{"compound": "Ca5Rh2Sn", "space_group": "I4/mcm", "method": "r2SCAN", "calculated energy band gap [eV]": 0.00}
{"compound": "C24H28B2N16O2Sr", "space_group": "P-1", "method": "HSE06", "calculated energy band gap [eV]": 5.50}
{"compound": "CsTl(SO4)2", "space_group": "P-3", "method": "HSE06", "calculated energy band gap [eV]": 4.32}
{"compound": "C9H11N3O3S2", "space_group": "P-1", "method": "HSE06", "calculated energy band gap [eV]": 4.15}
{"compound": "Ta3N5", "space_group": "Cmcm", "method": "GW (G0W0@r²SCAN)", "calculated energy band gap [eV]": 2.19}
{"compound": "CaPb2O2Cl2", "space_group": "C2/m", "method": "HSE06", "calculated energy band gap [eV]": 3.45}
{"compound": "Hg5O4Br2", "space_group": "Ibam", "method": "HSE06", "calculated energy band gap [eV]": 1.12}
{"compound": "Sc3Ag2Al", "space_group": "Cmmm", "method": "r2SCAN", "calculated energy band gap [eV]": 0.00}
{"compound": "C3H4F3NO", "space_group": "P21/c", "method": "HSE06", "calculated energy band gap [eV]": 6.74}
{"compound": "C19H38O7", "space_group": "P1", "method": "HSE06", "calculated energy band gap [eV]": 6.29}
{"compound": "K4UPu3O12", "space_group": "Immm", "method": "HSE06", "calculated energy band gap [eV]": 2.18}
{"compound": "CaYPdAu", "space_group": "F-43m", "method": "r2SCAN", "calculated energy band gap [eV]": 0.00}
{"compound": "Ba2LuNpO6", "space_group": "Fm-3m", "method": "HSE06", "calculated energy band gap [eV]": 3.03}
{"compound": "LiI·H2O", "space_group": "Pmma", "method": "HSE06", "calculated energy band gap [eV]": 4.81}
{"compound": "Rb3WF8", "space_group": "Cmc21", "method": "r²SCAN+U", "calculated energy band gap [eV]": 2.03}
{"compound": "Cu2Ge(PO4)2(OH)2·4H2O", "space_group": "P21/c", "method": "r2SCAN", "calculated energy band gap [eV]": 1.79}